First-principles data

With r2SCAN meta-GGA, we obtain for SrFe2B6 in Immm a bare plasma frequency ωpl of 1.88 eV, a root mean square (RMS) electron velocity on the Fermi surface of 2.42 ×10⁵ m/s, a bulk resistivity × electron mean free path of 36.1 ×10⁻¹⁶ Ω m², a minimum plasma frequency of 1.74 eV, a largest principal plasma frequency of 2.07 eV and a ρλ along the most favorable axis of 29.3 ×10⁻¹⁶ Ω m².

Calculations on RaVF6 in C2/m with HSE06 hybrid DFT yield a calculated direct gap Eg^dir of 3.33 eV and a calculated Eg^SOC of 3.24 eV.